Task: estimate the r²SCAN result for the recoil ejection of Cl from the surface of H/Si(111) (initially one H atop each surface Si) with 0.9 × 10¹⁴ cm⁻² of the H replaced by Cl (Cl knocked outward at 0° to the surface normal, no atom higher, 1 Cl-Si bond to the substrate, 1.15 nm² supercell at 0 K).
Answer: Cl–Si bond length to the surface before the recoil 2.09 Å and initial Bader charge of the Cl recoil atom -0.75 e